Calculated properties

According to SevenNet-0 (machine-learned potential), ZrPdCuTl in F-43m has a formation energy per atom of -0.28 eV atom⁻¹.
According to HISS, Fe3B in Pnma (+2% biaxial strain in the (010) plane) has a calculated energy band gap of 0.00 eV.